DFT results

At the SevenNet-0 (machine-learned potential) level, AgSO3 (P21/m) (remark: doubtful: it relaxed to a cell whose proportions differ from the given one's by over 8%) shows a formation energy of -0.56 eV atom⁻¹.